First-principles data

According to r²SCAN, ScMgPdZn (space group #216) has an average Sc Bader charge of 1.53 e, an average Mg Bader charge of 1.55 e, an average Pd Bader charge of -1.98 e and an average Zn Bader charge of -1.11 e.